Simulation summary

zircon ErVO4 was studied in DFT-r2SCAN, where its phonon cut-off frequency ν_max equals 979 cm⁻¹, its frequency of the highest longitudinal optical (LO) mode at the Γ point equals 974 cm⁻¹, its phonon band centre equals 387 cm⁻¹, its Debye temperature from the first moment of the phonon density of states equals 743 K, its width of the largest phonon bandgap equals 267 cm⁻¹ and its E_ZPE equals 72.1 meV/atom.
NaBeSb (P63/mmc) was studied in DFT-r2SCAN, where its phonon cut-off frequency ν_max equals 563 cm⁻¹, its frequency of the highest longitudinal optical (LO) mode at the Γ point equals 552 cm⁻¹, its phonon band centre equals 221 cm⁻¹, its Debye temperature from the first moment of the phonon density of states equals 424 K, its width of the largest phonon bandgap equals 201 cm⁻¹ and its E_ZPE equals 41.1 meV/atom.
Sr3FeGe2O9 (P-3m1) was studied in r2SCAN+U (remark: has imaginary modes; may be too low, without LO-TO splitting), where its phonon cut-off frequency ν_max equals 776 cm⁻¹.
CsCa(CO3)F (P-62m) was studied in DFT-r2SCAN, where its phonon cut-off frequency ν_max equals 1532 cm⁻¹, its frequency of the highest longitudinal optical (LO) mode at the Γ point equals 1532 cm⁻¹, its phonon band centre equals 421 cm⁻¹, its Debye temperature from the first moment of the phonon density of states equals 808 K, its width of the largest phonon bandgap equals 308 cm⁻¹ and its E_ZPE equals 78.3 meV/atom.